orthorhombic Hf$_{2}$Zr$_{2}$FeCoNi$_{2}$ (space group Amm2) (periodic 2/2 multilayer) was studied in DFT (PBEsol), where its density of states N(E) averaged over approximately E$_{F}$ ± 0.4 eV equals 0.858 states/eV per atom. Within r2SCAN meta-GGA, NbNiPd (space group Pmmn) (2 + 2 superlattice) is found to have an average distance from Ni to its 12 nearest neighbors of 2.701 Å. NbCoSi (space group F-43m) was studied in PBEsol+DMFT, where its largest lasting magnetic moment of any d shell in the paramagnetic regime equals 0.054 μ_B and its largest instantaneous d-electron local moment equals 1.714 μ_B. rhombohedral Nb$_{4}$Pt intermetallic (space group R$\bar{3}$m) was studied in r2SCAN meta-GGA, where its calculated density equals 10.87 g/cc, its mean nearest-neighbour distance equals 2.770 Å, its unit cell dimension a equals 4.630 Å, its c-axis lattice parameter equals 13.99 Å and its average distance from Nb to its 14 nearest neighbors equals 3.009 Å.